First-principles data

crystal, space group, method, remark, E_form [eV atom⁻¹], expt.
Nb2SeS3, #8, rVV10, -, -1.1, -
H4SnNCl3, #146, rVV10, doubtful: it includes the strain energy of another functional's geometry, -0.8, -
AgCoZr4, #123, PBEsol, -, -0.2, -
Ruddlesden-Popper Fe2Sr3O6, -, BEEF-vdW, not the ground state; doubtful: it includes the strain energy of another functional's geometry, -2.2, formation enthalpy = -684.6 kcal/mol (298 K)
RhLiNa2H6, #225, r2SCAN, -, -0.4, -
ZnCuAgGeS4, #82, PBEsol, -, -0.4, -
Ta4Zr4SiGe3, #107, r2SCAN, -, -0.7, -
FeRbF6, #166, PBEsol, -, -2.2, -